{"formula": "diamond cubic Si", "sg": "Fd-3m, No. 227", "case": "Bi_Si–Bi_Si center, charge 0, atom: Bi with 6 Si at 2.59 to 3.16 Å and 1 Bi at 3.19 Å, part of the defect", "xc": "r2SCAN ΔSCF", "remark": "such values missed their lab check, which had only other elements; one k-point can split like atoms by about 0.3 eV; the frozen core may make Bi's shifts too large", "core-level Bi 4f binding-energy shift (relative to Bi on Si's site at charge +1) [eV]": -0.92, "initial-state part of the Bi 4f shift (relative to Bi on Si's site at charge +1) [eV]": -0.70, "final-state (screening) part of the Bi 4f shift (relative to Bi on Si's site at charge +1) [eV]": -0.22}